First-principles data

Calculations on oxygen vacancy, low-density amorphous InGaZnO₄, 4.75 g/cc (structure 8, 168 atoms per cell) with r²SCAN + transition-state theory (remark: a learned potential made the glass; not checked against measurements; corrected for the glass's own relaxation; a lower path may be missing) yield a log10 of the defect's diffusivity in cm²/s (at 100 °C, Fermi level at the conduction band minimum, with trapping at charge 0) of -20.1, a log10 of the defect's diffusivity in cm²/s (at 200 °C, Fermi level at the conduction band minimum, with trapping at charge 0) of -16.4, a log10 of the defect's diffusivity in cm²/s (at 300 °C, Fermi level at the conduction band minimum, with trapping at charge 0) of -14.0 and a log10 of the defect's diffusivity in cm²/s (at 400 °C, Fermi level at the conduction band minimum, with trapping at charge 0) of -12.3.